First-principles data

Formula & Symmetry & Method & Remark & ΔEf [eV/atom] \\
\hline
GaPt2La2Ge5 & Amm2 & DFT (LDA) & doubtful: it includes the strain energy of another functional's geometry & -0.82 \\
ZnPdSr & Pnma & PET-OMat-S (machine-learned potential) & - & -0.56 \\
Zn2CdSTe2 & Imm2 & DFT-PBEsol & - & -0.47 \\
Ag2SiTe3 & Imm2 & PET-OMat-S (machine-learned potential) & - & -0.07 \\
BaZn2Ga5 & Immm & DFT (r2SCAN) & - & -0.25 \\
Sr2ScO3F & P4/nmm & DFT (r2SCAN) & - & -3.57 \\
SrLi2AsH & Cmcm & DFT-PBEsol & - & -0.78 \\
Al3Co3Ru3Zr2Hf & Imm2 & DFT (LDA) & doubtful: it includes the strain energy of another functional's geometry & -0.66 \\
VSc2AsO8 & I-4m2 & revTPSS & - & -2.54 \\
Ir3RhIn4 & I4/mmm & r2SCAN+SOC & doubtful: it includes the strain energy of another functional's geometry & -0.21 \\
NiRuHfSi2 & I-4m2 & MACE-MPA-0 (machine-learned potential) & - & -0.74 \\
RuV3Nb2 & Cmmm & DFT (r2SCAN) & - & -0.16 \\
Rb2CdFCl3 & Immm & DFT (r2SCAN) & - & -2.13 \\
Mg2Ge2SbAs2P & C2 & MS2 & - & -0.27 \\
SnIn2TeO8 & Cmmm & DFT (LDA) & doubtful: it includes the strain energy of another functional's geometry & -1.79 \\
SnHfS4 & P21/m & r2SCAN+D3(BJ) & - & -1.21 \\